Calculated properties

[r²SCAN+rVV10] bare a-HfO2, etch step SF6(g) → F (on 1 Hf) + SF5 (on 1 Hf and 1 O) (SF6 breaking its S-F bond), surface area of 1.19 nm² per cell (remark: not checked against measurements; one patch of a glass that a learned potential made): adsorption energy before reaction (negative if bound) = -0.57 eV, reaction energy relative to the separated reactants = -2.06 eV, ΔE of the same dissociation (separated reactants → most stable product found, not necessarily bonded as written) = -2.31 eV
[HSE06-D3(BJ)//r²SCAN+rVV10] BaF2 (111) surface, reaction Ba* + F* + H(Me2amd)(g) → Ba(Me2amd)* + HF(g) (Me2amd = N,N'-dimethylacetamidinate) at a top Ba atom (originally bonded to 7 F), surface area of 1.48 nm² per cell (remark: not checked against measurements): reaction energy of the ligand's uptake = 1.15 eV
[RPBE on r²SCAN+rVV10 geometries] single V atom on freestanding monolayer 1H-MoSe2 with one Mo and its six coordinating Se atoms removed (remark: the same calculation in r2SCAN+rVV10 missed its lab check; includes a lasting relaxation of the sheet; the empty opening is metastable): Eb at the lowest-energy site, relative to the free atom (positive = bound) = 6.36 eV, energy change from an adatom on the pristine sheet to the most stable site = -4.81 eV
[RPBE on r²SCAN geometries] MoN in Pnma, La migration by the vacancy mechanism, on Mo's site, paired with a vacancy of Mo, axes b < c < a (remark: not checked against measurements; the perfect host can distort, which makes this less sure; a structure wasn't relaxed in its final electronic state; activation energies built on it missed their lab check): migration energy along [010] = 3.33 eV, in-plane (100) migration barrier, upper bound = 3.76 eV, upper limit on the migration energy for diffusion in all three dimensions = 3.95 eV, highest saddle-point energy for solute jumps, relative to the most stable solute–vacancy pair = 0.19 eV
[RPBE on rescaled r²SCAN geometries] Nb in Im-3m, cubic, vacancy-trapped fluorine, exposed to HF and H2 at 1 bar each, equilibrium vacancy population, compound formation suppressed (remark: not checked against measurements): log10 of the fluorine solubility (atoms per host atom) at 100 °C = -33.0, log10 of the fluorine solubility (atoms per host atom) at 400 °C = -19.8, log10 of the fluorine solubility (atoms per host atom) at 800 °C = -13.7
[DFT (r2SCAN)] amorphous In-Zn-O with In:Zn = 1:1, O atom (bonded to 2 In and 2 Zn; 3.95 Å from the defect) at interstitial H (charge -1; as H on metal; nearest metals Zn at 1.7 Å, In at 1.9 Å, Zn at 2.9 Å, Zn at 3.3 Å and Zn at 3.4 Å) (remark: such values missed their lab check; a learned potential made the glass; usually not the lowest form at this charge; includes a lasting rearrangement of the glass): nuclear quadrupole coupling constant C_Q of ¹⁷O = 1.25 MHz, electric field gradient asymmetry parameter = 0.76
[PBE0-D3(BJ)//ωB97X-D3(BJ)] the gas-phase addition WOCl4 + HCOOH → W(HCOO)(OH)Cl4 (remark: not checked against measurements): enthalpy of activation at 298 K (singlet pathway, from separated reactants) = 44.2 kJ/mol
[DFT (r2SCAN)] monoclinic ZrO2, complex formed by a substitutional Si impurity at the Zr site and a substitutional Si impurity at the Zr site, charge 0, C1 symmetry, local vibrational mode: the 3rd highest of 3 (remark: its lab check passed, but had no case like this): harmonic isotope shift for ²⁸Si → ³⁰Si at both Si atoms of the defect = -3.3 cm-1
[LAK on r²SCAN geometries] SiGe (F-43m) with Zn on 6.25% of the Si sites (1.5×10²¹ cm⁻³), ordered alloy, periodic array of neutral dopants, at the undoped r2SCAN lattice, no spin-orbit coupling (remark: not checked against measurements): number of free holes per dopant atom = 2
[rev-vdW-DF2] SiO2(101) (α-cristobalite, 4.9 single silanols/nm²), band of the O-H stretch of OH bonded to Si (one mode per cell) at the reacting site after the step Ge-O-H* + HfCl4 → Ge-O-HfCl3* + HCl (earlier: GeCl4 binds at O-H and loses Cl as HCl, then H2O replaces the grafted group's Cl with OH, releasing HCl (three times)), in-plane cell area of 1.6 nm² (remark: such values missed their lab check in r2SCAN+rVV10; the product may have lower forms): band position (harmonic approximation) = 3681 cm-1
[PBEsol on r²SCAN geometries] WC in P-6m2, Be on W's site, rich limits set by the pure elements or spontaneous vacancies, ignoring other compounds (remark: not checked against measurements; may not be converged with the cell's size): Be impurity formation energy in the W-rich limit, referenced to bulk Be = 4.69 eV, Be impurity formation energy in the C-rich limit, referenced to bulk Be = 4.20 eV
[r²SCAN+rVV10] (0001) face of beta-Si3N4 carrying 6.0 NH2 sites and 6.0 NH sites per nm², band of the N-H stretch of weakly hydrogen-bonded NH bonded to two Si (one mode per cell) at the reacting site before the step N-H* + N-HfCl3* → (N)2HfCl2* + HCl (earlier: HfCl4 binds at N-H and loses Cl as HCl), in-plane cell area of 1.5 nm² (remark: not checked against measurements): infrared intensity per cell for polarization perpendicular to the surface = 13 km/mol
[G0W0@ωB97X-D3(BJ)//ωB97X-D3(BJ)] gaseous Mn(MeCp), name: (methylcyclopentadienyl)manganese (remark: not checked against measurements): electron binding energy of occupied level 13, numbered downward from the highest with degenerate levels taken together = 12.9 eV, electron binding energy of occupied level 14, numbered downward from the highest with degenerate levels taken together = 13.0 eV, electron binding energy of occupied level 15, numbered downward from the highest with degenerate levels taken together = 13.5 eV, electron binding energy of occupied level 16, numbered downward from the highest with degenerate levels taken together = 13.5 eV, electron binding energy of occupied level 17, numbered downward from the highest with degenerate levels taken together = 13.7 eV, electron binding energy of occupied level 18, numbered downward from the highest with degenerate levels taken together = 14.6 eV
[r²SCAN+rVV10] monoclinic P21/c Hf0.5Zr0.5O2 co-doped with La (9.38%) and V (9.38%) on the cation sublattice, relaxed lattice parameters and positions (zero stress), one Hf13Zr13La3V3O64 SQS, no configurational averaging: mean atomic charge of La from Bader analysis = 2.14 e, mean atomic charge of Hf from Bader analysis = 2.72 e, mean atomic charge of Zr from Bader analysis = 2.68 e, mean atomic charge of V from Bader analysis = 2.35 e, mean atomic charge of O from Bader analysis = -1.31 e
[DFT (r2SCAN)] added argon atom in amorphous Ta2N, in one cell, at the highest saddle of the easiest endless path, with nearby atoms Ta 2.38, Ta 2.41, Ta 2.42, N 2.52, Ta 2.56, N 2.58, N 2.73 Å away (remark: a learned potential made the glass): Bader effective charge of Ar = -0.28 e, approximate volume change per added Ar atom = 22.7 Å³, largest single-atom displacement in the host matrix (species: N) = 1.00 Å
[rev-vdW-DF2] the reaction Ti(CH3)Cl3* → Ti(CH2)Cl3* + H* on Al-terminated γ-TiAl(110) precovered with 8.8 H per nm², 1.37 nm² cell: C-H bond length in the transition state (breaking bond) = 1.69 Å, modulus of the imaginary harmonic frequency of the transition structure on a rigid slab = 1060 cm-1, net QTAIM charge on the adsorbate in the transition state = -2.37 e, zero-point energy contribution to the forward activation barrier = -0.18 eV